amorphous SiO2 carrying 2.1 O-bound trimethylsilyl groups and 2.1 OH on each square nanometer, etch step (*O)3Si(OSi(CH3)3) + H2O(g) → (*O)2Si(OH)(OSi(CH3)3) + *OH (H2O breaking the Si-O back bond), scission of the 1.65 Å bond at the Si with starting Si-O bonds of 1.59, 1.61, 1.65 and 1.65 Å, in-plane cell area 1.45 nm² by transition-state theory on HSE06-D3(BJ)//r2SCAN+rVV10 with a CCSD(T) cluster correction (remark: r2SCAN+rVV10 missed its lab check on barriers; one patch of a glass that a learned potential made; one site of one small amorphous model) → log10 of the rate of crossing the barrier in s⁻¹ (from the gas at 1 Torr, per free site, 25 °C) -16.3, log10 of the rate of crossing the barrier in s⁻¹ (from the gas at 1 Torr, per free site, 250 °C) -8.7, log10 of the rate of crossing the barrier in s⁻¹ (from the gas at 1 Torr, per free site, 600 °C) -4.5, log10 of the rate constant of crossing the barrier in s⁻¹ (from the adsorbed state, 25 °C) -10.9, log10 of the rate constant of crossing the barrier in s⁻¹ (from the adsorbed state, 250 °C) -1.6, log10 of the rate constant of crossing the barrier in s⁻¹ (from the adsorbed state, 600 °C) 3.3
chlorine-passivated Si0.5Ge0.5(100)-2×1 surface with a single Cl bonded to every dimer atom, etch step (*Ge)2GeCl2 + HCl(g) → (*Ge)GeCl3 + *GeH (HCl breaking the Ge-Ge back bond; once the site has reacted with 1 HCl), initial coordination shell of Ge: two Cl at 2.17 and 2.18 Å, two Ge at 2.45 and 2.46 Å, rupture of the 2.46 Å bond, supercell area 1.22 nm² by transition-state theory on r2SCAN+rVV10 (remark: this method missed its lab check on barriers; includes the strain of a crowded layer; one random arrangement of the alloy) → log10 of the rate of crossing the barrier in s⁻¹ (from the gas at 1 Torr, per free site, 25 °C) -20.7, log10 of the rate of crossing the barrier in s⁻¹ (from the gas at 1 Torr, per free site, 250 °C) -10.7, log10 of the rate of crossing the barrier in s⁻¹ (from the gas at 1 Torr, per free site, 600 °C) -5.2, log10 of the rate constant of crossing the barrier in s⁻¹ (from the adsorbed state, 25 °C) -15.1, log10 of the rate constant of crossing the barrier in s⁻¹ (from the adsorbed state, 250 °C) -3.9
otherwise H-passivated Ge(110) surface, reaction GeH3SiH3(g) → GeH3* + SiH3* (dissociative adsorption) at two bonded surface atoms (bare Ge and bare Ge), surface cell area 1.36 nm² by transition-state theory on rev-vdW-DF2//r2SCAN+rVV10 (remark: r2SCAN+rVV10 missed its lab check on barriers; a lower path may exist) → log10 of the rate of crossing the barrier in s⁻¹ (from the gas at 1 Torr, per free site, 300 °C) -1.6, log10 of the rate of crossing the barrier in s⁻¹ (from the gas at 1 Torr, per free site, 400 °C) -1.2, log10 of the rate of crossing the barrier in s⁻¹ (from the gas at 1 Torr, per free site, 500 °C) -0.8, log10 of the rate constant of crossing the barrier in s⁻¹ (from the adsorbed state, 300 °C) 6.4, log10 of the rate constant of crossing the barrier in s⁻¹ (from the adsorbed state, 400 °C) 7.2, log10 of the rate constant of crossing the barrier in s⁻¹ (from the adsorbed state, 500 °C) 7.8
H:Si(100)-2×1 with both atoms of every dimer singly terminated, reaction Si-H* + AlMe3 → Si-Me* + AlHMe2 (ligand's swap with surface hydrogen), 1.18 nm² surface cell by transition-state theory on RPBE//r2SCAN+rVV10 (remark: not checked against measurements) → log10 of the rate of crossing the barrier in s⁻¹ (from the gas at 1 Torr, per free site, 100 °C) -20.3, log10 of the rate of crossing the barrier in s⁻¹ (from the gas at 1 Torr, per free site, 200 °C) -16.1, log10 of the rate of crossing the barrier in s⁻¹ (from the gas at 1 Torr, per free site, 300 °C) -13.3, log10 of the rate of crossing the barrier in s⁻¹ (from the gas at 1 Torr, per free site, 400 °C) -11.4
β-Si3N4(0001) with respective OH and NH surface densities of 6.0 and 6.0 nm⁻², reaction O-H* + AlMe3 → O-AlMe2* + CH4 (first ligand exchange), 1.50 nm² surface cell by transition-state theory on RPBE//r2SCAN+rVV10 (remark: r2SCAN+rVV10 missed its lab check on barriers) → log10 of the rate of crossing the barrier in s⁻¹ (from the gas at 1 Torr, per free site, 200 °C) -4.6, log10 of the rate of crossing the barrier in s⁻¹ (from the gas at 1 Torr, per free site, 300 °C) -3.8, log10 of the rate of crossing the barrier in s⁻¹ (from the gas at 1 Torr, per free site, 400 °C) -3.2
clean GaAs(110), reaction H2 → H* + H* (dissociative adsorption), surface cell area 1.35 nm² by transition-state theory on HSE06-D3(BJ)//r2SCAN+rVV10 (remark: r2SCAN+rVV10 missed its lab check on barriers) → log10 of the rate of crossing the barrier in s⁻¹ (from the gas at 1 Torr, per free site, 100 °C) -12.5, log10 of the rate of crossing the barrier in s⁻¹ (from the gas at 1 Torr, per free site, 200 °C) -9.0, log10 of the rate of crossing the barrier in s⁻¹ (from the gas at 1 Torr, per free site, 300 °C) -6.8, log10 of the rate of crossing the barrier in s⁻¹ (from the gas at 1 Torr, per free site, 400 °C) -5.2